With r2SCAN, we obtain for Sr4PdPt2 [Cm] a plasma frequency of 1.65 eV, a root mean square (RMS) electron velocity on the Fermi surface of 2.86 ×10⁵ m/s, a figure of merit ρ0λ of 57.7 ×10⁻¹⁶ Ω m², a min. plasma freq. of 1.45 eV, a largest principal plasma frequency of 1.89 eV and a ρλ product along the best axis of 41.6 ×10⁻¹⁶ Ω m².
With r2SCAN, we obtain for BaIn2 [Imma] an In NQCC (absolute value) of 36.0 MHz and a maximum indium nuclear quadrupole resonance (NQR) frequency of 5.86 MHz.
With r2SCAN, we obtain for CdO4Pu [Cmmm] an energy separation to the next valence band of the same spin of 0.60 eV.
With r²SCAN+rVV10, we obtain for Ba3Pd4Bi4 [Pmmm] an interband imaginary permittivity ε″ at 0.5 eV of 20, an interband imaginary permittivity ε″ at 0.75 eV of 18, an interband imaginary permittivity ε″ at 1 eV of 14, an interband imaginary permittivity ε″ at 1.25 eV of 11, an interband imaginary permittivity ε″ at 1.5 eV of 12 and an interband imaginary permittivity ε″ at 2 eV of 10.
With r2SCAN, we obtain for Zr3AgGa3 [C2/m] a ⟨V_Bader⟩(Zr) of 16.6 Å3, a ⟨V_Bader⟩(Ag) of 20.4 Å3 and a ⟨V_Bader⟩(Ga) of 20.7 Å3.
Calculations on Pd8Al2S [C2/m] with r2SCAN yield a plasma frequency of 3.53 eV, a root mean square (RMS) electron velocity on the Fermi surface of 4.35 ×10⁵ m/s, a figure of merit ρ0λ of 18.7 ×10⁻¹⁶ Ω m², a min. plasma freq. of 2.68 eV, a largest principal plasma frequency of 4.50 eV and a ρλ product along the best axis of 12.5 ×10⁻¹⁶ Ω m².
With r2SCAN, we obtain for Y2PtSn4 [Amm2] an absorptive part ε2 of the interband dielectric function averaged from 800 to 2500 nm of 27.
With r²SCAN+rVV10 shifted to the HSE06 gap, we obtain for K2UGeS4 [P2/m] a long-wavelength refractive index of 2.36, a high-frequency dielectric constant of 5.57, a n(589 nm) of 2.51, an optical anisotropy Δn in the long-wavelength limit of 0.284, a Δn(589 nm) of 0.431 and a direct absorption onset at α = 1 μm⁻¹ of 2.63 eV.
With r²SCAN+rVV10, we obtain for Ag2CaI6Sr [R-3] a heat of formation of -1.19 eV per atom.
With r²SCAN+rVV10, we obtain for Ba3Bi2S4Te2 [R-3m] an occupied Te 5s band center relative to the valence band maximum of -10.37 eV, an electron occupation of the 5p subshell per tellurium atom of 4.3, an occupied Te 5p band center relative to the valence band maximum of -1.88 eV, an electron occupation of the 3p subshell per sulfur atom of 5.3 and an occupied S 3p band center relative to the valence band maximum of -2.03 eV.
Calculations on Cu3Ir3S8 [R-3m] with HSE06 yield a calculated band gap of 0.00 eV.
With r2SCAN, we obtain for AuLa4Sn8 [Pmm2] a 5d-projected local density of states at the Fermi level per eV per lanthanum atom of 0.43, a 4f-projected local density of states at the Fermi level per eV per lanthanum atom of 0.061, a 5d-projected local density of states at the Fermi level per eV per gold atom of 0.056, a 5s-projected local density of states at the Fermi level per eV per tin atom of 0.023 and a 5p-projected local density of states at the Fermi level per eV per tin atom of 0.26.